Calculated properties

HSE06 on r²SCAN geometries run on InGaZnO4 (R3m) containing 1.4×10²¹ cm⁻³ of Mn_In defects (11.1% of In sites), crystalline, Ga and Zn in distinct layers, ordered neutral dopants, lattice constants fixed at pristine r2SCAN values, SOC neglected (remark: not checked against measurements; one dopant per cell can't show mixed charge states) finished: number of free charge carriers in the host bands per impurity atom = 0.00